| compound | symmetry | case | functional | result |
|---|---|---|---|---|
| ordered Mg0.5Zn0.5S0.5Se0.5 | Pmm2 | (001) plane strained biaxially by +1% | PBEsol | E_strain 0.714 meV/atom; mean biaxial stress (tension positive) 0.616 GPa |
| ordered MoS0.5SeTe0.5 | R3m | (0001) plane strained biaxially by +2.4% | r2SCAN+D3(BJ) | E_strain 15.60 meV/atom; mean biaxial stress (tension positive) 4.836 GPa |
| R-Nb2O5 | - | uniaxially strained by +2% along [010] | TM | E_strain 3.504 meV/atom; applied uniaxial stress (σ > 0 for tension) 4.180 GPa |
| ordered Cd0.25Hg0.25Zn0.5S | R3m | uniaxially strained by -3% along [11-20] | MACE-MPA-0 (machine-learned potential) | E_strain 3.860 meV/atom; applied uniaxial stress (σ > 0 for tension) -1.781 GPa |
| ordered Sn0.25Si0.75 | Imm2 | uniaxially strained by +0.8% along [001] | GFN1-xTB (tight binding) | E_strain 0.467 meV/atom; applied uniaxial stress (σ > 0 for tension) 0.753 GPa |
| BaF6Sn | R-3m | uniaxially strained by -2% along [11-20] | PBEsol+D3 | E_strain 1.334 meV/atom; applied uniaxial stress (σ > 0 for tension) -1.311 GPa |
| ordered Mg0.75Hg0.25Te | P-43m | uniaxial [001] strain of +3%, laterally clamped | r2SCAN | E_strain 4.630 meV/atom; applied uniaxial stress (σ > 0 for tension) 1.428 GPa |
| TeZn | F-43m | (111) plane strained biaxially by +1.5% | r2SCAN | E_strain 3.995 meV/atom; mean biaxial stress (tension positive) 1.516 GPa |
| HfSc2Te4 | Cmmm | (001) plane strained biaxially by -1% | SevenNet-0 (machine-learned potential) | E_strain 1.264 meV/atom; mean biaxial stress (tension positive) -0.758 GPa |
| BaMgAg2V2O8 | P-3 | +2.25% uniaxial strain along [1-100], other dimensions held | PET-OMAD-S (machine-learned potential) | E_strain 3.083 meV/atom; applied uniaxial stress (σ > 0 for tension) 3.196 GPa |
| Br5In2K3 | I4/mmm | shear strain of +2.25% between the [110] and [001] directions | PET-OMat-S (machine-learned potential) | E_strain 0.259 meV/atom; shear component of the stress tensor 0.100 GPa |
| AgCsKSb | P21/m | (001) plane strained biaxially by -3.6% | PBEsol | E_strain 5.621 meV/atom; mean biaxial stress (tension positive) -0.676 GPa |